DFT results

[LAK] MoSi2-type Hf2Cu [I4/mmm], r2SCAN structure: ballistic conductance per area (across the (001) plane) = 0.337 ×10¹⁵ S/m², ballistic conductance per area (across the (100) plane) = 0.448 ×10¹⁵ S/m², ballistic conductance per area (across the (110) plane) = 0.438 ×10¹⁵ S/m², ballistic conductance per area (across the (101) plane) = 0.438 ×10¹⁵ S/m², ballistic conductance per area (across the (111) plane) = 0.435 ×10¹⁵ S/m²
[r2SCAN with spin–orbit coupling] CaHg2 [P6/mmm], r2SCAN structure: ballistic conductance per area (across the (0001) plane) = 0.449 ×10¹⁵ S/m², ballistic conductance per area (across the (10-10) plane) = 0.394 ×10¹⁵ S/m², ballistic conductance per area (across the (11-20) plane) = 0.405 ×10¹⁵ S/m², ballistic conductance per area (across the (10-11) plane) = 0.469 ×10¹⁵ S/m²
[r2SCAN with spin–orbit coupling] Mg2Tl [#189], structure optimized with r2SCAN: ballistic conductance per area (across the (0001) plane) = 0.522 ×10¹⁵ S/m², ballistic conductance per area (across the (10-10) plane) = 0.373 ×10¹⁵ S/m², ballistic conductance per area (across the (11-20) plane) = 0.364 ×10¹⁵ S/m², ballistic conductance per area (across the (10-11) plane) = 0.525 ×10¹⁵ S/m²
[r²SCAN] La3Sn7 [#65], at the r2SCAN equilibrium geometry, lattice constants ordered a < c < b: ballistic conductance per area (across the (001) plane) = 0.314 ×10¹⁵ S/m², ballistic conductance per area (across the (100) plane) = 0.354 ×10¹⁵ S/m², ballistic conductance per area (across the (010) plane) = 0.249 ×10¹⁵ S/m², ballistic conductance per area (across the (110) plane) = 0.352 ×10¹⁵ S/m², ballistic conductance per area (across the (101) plane) = 0.323 ×10¹⁵ S/m², ballistic conductance per area (across the (011) plane) = 0.315 ×10¹⁵ S/m²
[GGA-PBEsol] Ca7Ni4Sn13 [P4/m], r2SCAN structure: ballistic conductance per area (across the (001) plane) = 0.371 ×10¹⁵ S/m², ballistic conductance per area (across the (100) plane) = 0.224 ×10¹⁵ S/m², ballistic conductance per area (across the (110) plane) = 0.222 ×10¹⁵ S/m², ballistic conductance per area (across the (101) plane) = 0.360 ×10¹⁵ S/m², ballistic conductance per area (across the (111) plane) = 0.350 ×10¹⁵ S/m²
[HSE] AgLi2Pb [#216], structure optimized with r2SCAN: ballistic conductance per area (across the (001) plane) = 0.585 ×10¹⁵ S/m², ballistic conductance per area (across the (110) plane) = 0.580 ×10¹⁵ S/m², ballistic conductance per area (across the (111) plane) = 0.588 ×10¹⁵ S/m²
[LAK] In3Ir [#62], r2SCAN-relaxed structure, c < a < b: ballistic conductance per area (across the (001) plane) = 0.340 ×10¹⁵ S/m², ballistic conductance per area (across the (100) plane) = 0.335 ×10¹⁵ S/m², ballistic conductance per area (across the (010) plane) = 0.364 ×10¹⁵ S/m², ballistic conductance per area (across the (110) plane) = 0.329 ×10¹⁵ S/m², ballistic conductance per area (across the (101) plane) = 0.324 ×10¹⁵ S/m², ballistic conductance per area (across the (011) plane) = 0.332 ×10¹⁵ S/m²
[HSE] L10 PdZn, structure optimized with r2SCAN: ballistic conductance per area (across the (001) plane) = 0.918 ×10¹⁵ S/m², ballistic conductance per area (across the (100) plane) = 0.612 ×10¹⁵ S/m², ballistic conductance per area (across the (110) plane) = 0.521 ×10¹⁵ S/m², ballistic conductance per area (across the (101) plane) = 0.693 ×10¹⁵ S/m², ballistic conductance per area (across the (111) plane) = 0.655 ×10¹⁵ S/m²
[r²SCAN] Ni2SnZr2 [#136], structure optimized with r2SCAN: ballistic conductance per area (across the (001) plane) = 0.367 ×10¹⁵ S/m², ballistic conductance per area (across the (100) plane) = 0.261 ×10¹⁵ S/m², ballistic conductance per area (across the (110) plane) = 0.250 ×10¹⁵ S/m², ballistic conductance per area (across the (101) plane) = 0.326 ×10¹⁵ S/m², ballistic conductance per area (across the (111) plane) = 0.309 ×10¹⁵ S/m²
[r2SCAN with spin–orbit coupling] NbNi3 [#59], at the r2SCAN equilibrium geometry, lattice constants ordered a < c < b: ballistic conductance per area (across the (001) plane) = 0.356 ×10¹⁵ S/m², ballistic conductance per area (across the (100) plane) = 0.595 ×10¹⁵ S/m², ballistic conductance per area (across the (010) plane) = 0.651 ×10¹⁵ S/m², ballistic conductance per area (across the (110) plane) = 0.597 ×10¹⁵ S/m², ballistic conductance per area (across the (101) plane) = 0.528 ×10¹⁵ S/m², ballistic conductance per area (across the (011) plane) = 0.528 ×10¹⁵ S/m²
[r2SCAN with spin–orbit coupling] Ga2H2Sr [#164], structure optimized with r2SCAN (remark: its Fermi surface is small, so slight doping could change this greatly): ballistic conductance per area (across the (0001) plane) = 0.0374 ×10¹⁵ S/m², ballistic conductance per area (across the (10-10) plane) = 0.0437 ×10¹⁵ S/m², ballistic conductance per area (across the (11-20) plane) = 0.0432 ×10¹⁵ S/m², ballistic conductance per area (across the (10-11) plane) = 0.0409 ×10¹⁵ S/m²
[r²SCAN] Mg5Tl2 [#72], r2SCAN-relaxed structure, c < a < b: ballistic conductance per area (across the (111) plane) = 0.458 ×10¹⁵ S/m²
[GGA-PBEsol] CuNi2Ti [#59], a < b setting (remark: not checked against measurements): ballistic conductance per area (across the (001) plane) = 0.435 ×10¹⁵ S/m², ballistic conductance per area (across the (100) plane) = 0.790 ×10¹⁵ S/m², ballistic conductance per area (across the (010) plane) = 0.750 ×10¹⁵ S/m², ballistic conductance per area (across the (110) plane) = 0.722 ×10¹⁵ S/m², ballistic conductance per area (across the (101) plane) = 0.637 ×10¹⁵ S/m², ballistic conductance per area (across the (011) plane) = 0.566 ×10¹⁵ S/m²
[HSE] La5Pb3Ru [#193], structure optimized with r2SCAN: ballistic conductance per area (across the (0001) plane) = 0.304 ×10¹⁵ S/m², ballistic conductance per area (across the (10-10) plane) = 0.131 ×10¹⁵ S/m², ballistic conductance per area (across the (11-20) plane) = 0.133 ×10¹⁵ S/m², ballistic conductance per area (across the (10-11) plane) = 0.246 ×10¹⁵ S/m²
[r2SCAN with spin–orbit coupling] Pd5CdP [P4/mmm], r2SCAN structure: ballistic conductance per area (across the (001) plane) = 0.513 ×10¹⁵ S/m², ballistic conductance per area (across the (100) plane) = 0.409 ×10¹⁵ S/m², ballistic conductance per area (across the (110) plane) = 0.445 ×10¹⁵ S/m², ballistic conductance per area (across the (101) plane) = 0.465 ×10¹⁵ S/m², ballistic conductance per area (across the (111) plane) = 0.465 ×10¹⁵ S/m²
[GGA-PBEsol] hcp Ca [P63/mmc], r2SCAN structure: ballistic conductance per area (across the (0001) plane) = 0.425 ×10¹⁵ S/m², ballistic conductance per area (across the (10-10) plane) = 0.319 ×10¹⁵ S/m², ballistic conductance per area (across the (11-20) plane) = 0.328 ×10¹⁵ S/m², ballistic conductance per area (across the (10-11) plane) = 0.367 ×10¹⁵ S/m²
[GGA-PBEsol] Zr5Sb4 [P63/mcm], r2SCAN structure: ballistic conductance per area (across the (0001) plane) = 0.487 ×10¹⁵ S/m², ballistic conductance per area (across the (10-10) plane) = 0.303 ×10¹⁵ S/m², ballistic conductance per area (across the (11-20) plane) = 0.307 ×10¹⁵ S/m², ballistic conductance per area (across the (10-11) plane) = 0.442 ×10¹⁵ S/m²
[r²SCAN] NiP3Si2 [#44], at the r2SCAN equilibrium geometry, lattice constants ordered a < c < b: ballistic conductance per area (across the (001) plane) = 0.141 ×10¹⁵ S/m², ballistic conductance per area (across the (100) plane) = 0.313 ×10¹⁵ S/m², ballistic conductance per area (across the (010) plane) = 0.127 ×10¹⁵ S/m², ballistic conductance per area (across the (110) plane) = 0.305 ×10¹⁵ S/m², ballistic conductance per area (across the (101) plane) = 0.281 ×10¹⁵ S/m², ballistic conductance per area (across the (011) plane) = 0.139 ×10¹⁵ S/m²
[r2SCAN with spin–orbit coupling] BaRu3Sn6 [#63], r2SCAN-relaxed structure, c < a < b: ballistic conductance per area (across the (111) plane) = 0.279 ×10¹⁵ S/m²
[GGA-PBEsol] Pd5ZnP [P4/mmm], r2SCAN structure: ballistic conductance per area (across the (001) plane) = 0.562 ×10¹⁵ S/m², ballistic conductance per area (across the (100) plane) = 0.437 ×10¹⁵ S/m², ballistic conductance per area (across the (110) plane) = 0.478 ×10¹⁵ S/m², ballistic conductance per area (across the (101) plane) = 0.502 ×10¹⁵ S/m², ballistic conductance per area (across the (111) plane) = 0.501 ×10¹⁵ S/m²
[GGA-PBEsol] IrLi [#187], structure optimized with r2SCAN: ballistic conductance per area (across the (0001) plane) = 0.0756 ×10¹⁵ S/m², ballistic conductance per area (across the (10-10) plane) = 1.16 ×10¹⁵ S/m², ballistic conductance per area (across the (11-20) plane) = 1.22 ×10¹⁵ S/m², ballistic conductance per area (across the (10-11) plane) = 1.03 ×10¹⁵ S/m²
[RPBE] LiCu2Si [Fm-3m] (remark: not checked against measurements): ballistic conductance per area (across the (001) plane) = 0.801 ×10¹⁵ S/m², ballistic conductance per area (across the (110) plane) = 0.790 ×10¹⁵ S/m², ballistic conductance per area (across the (111) plane) = 0.810 ×10¹⁵ S/m², ballistic conductance per area (mean over all planes) = 0.800 ×10¹⁵ S/m²
[r2SCAN with spin–orbit coupling] LaNiSn2 [#63], at the r2SCAN equilibrium geometry, lattice constants ordered a < c < b: ballistic conductance per area (across the (111) plane) = 0.434 ×10¹⁵ S/m²
[RPBE] CaNi2Si2 [#139] (remark: not checked against measurements): ballistic conductance per area (across the (001) plane) = 0.643 ×10¹⁵ S/m², ballistic conductance per area (across the (100) plane) = 0.800 ×10¹⁵ S/m², ballistic conductance per area (across the (110) plane) = 0.771 ×10¹⁵ S/m², ballistic conductance per area (across the (101) plane) = 0.800 ×10¹⁵ S/m², ballistic conductance per area (across the (111) plane) = 0.784 ×10¹⁵ S/m², ballistic conductance per area (mean over all planes) = 0.770 ×10¹⁵ S/m²